Calculated properties

W(110) (bare) against a-Si3N4 terminated by NH2 at 4.3 per nm² and NH at 4.3 per nm², initial uptake of Mo(CO)6 after the inhibitor benzaldehyde (100 Pa; a layer with a one-molecule gap in each cell wherever it stays), precursor supplied at 10 Pa / transition-state theory on rev-vdW-DF2//r2SCAN+rVV10 (no better than guessing on published processes) (remark: this method missed its lab check on sticking probabilities; first steps on ideal surfaces, not a film's selectivity; one patch of a glass that a learned potential made; the slab has a lower form; this approach missed its lab check on selectivity; uptake on W(110) may be too high) / log10 of the W(110)/Si3N4 uptake rate ratio at 150 °C 13.2 / log10 of the W(110)/Si3N4 uptake rate ratio at 250 °C 11.5 / log10 of the W(110)/Si3N4 uptake rate ratio at 350 °C 10.3